Simulation summary

* Ba₃ZnON₂ (P4/mmm), free holes: r2SCAN + SOC (remark: The undoped crystal's own electrons and holes change the coefficient by 10 μV/K or more up to 10¹⁸ per cm³ at 600 K and up to 10¹⁹ at 900 K, and the second set's often at heavier doping and lower temperature too. Those values, of which some even have their sign reversed, hang on the gap, and on giving electrons and holes the same relaxation time. r2SCAN usually makes a gap too narrow. HSE06 gives these bands a gap of 1.21 eV) Seebeck coefficient S at T = 600 K and doping concentration 1e+18 cm⁻³ 490 μV/K, Seebeck coefficient S at T = 600 K and doping concentration 1e+19 cm⁻³ 504 μV/K, Seebeck coefficient S at T = 600 K and doping concentration 1e+20 cm⁻³ 318 μV/K, Seebeck coefficient S at T = 600 K and doping concentration 1e+21 cm⁻³ 161 μV/K
* B2 SrS, n-type conduction: HSE06 + SOC Seebeck coefficient S at T = 300 K and doping concentration 1e+18 cm⁻³ -472 μV/K, Seebeck coefficient S at T = 300 K and doping concentration 1e+19 cm⁻³ -278 μV/K, Seebeck coefficient S at T = 300 K and doping concentration 1e+20 cm⁻³ -121 μV/K, Seebeck coefficient S at T = 300 K and doping concentration 1e+21 cm⁻³ -42 μV/K